Computed values

When O atoms randomly occupying interstitial sites in orthorhombic TiSi₂ (space group Cmcm) (3.0 defects per 100 lattice sites) is calculated with r2SCAN on PBEsol geometries (remark: the interstitials may not be on their most stable site), the change in energy per interstitial if begun instead on the site that a later DFT search found is -0.19 eV.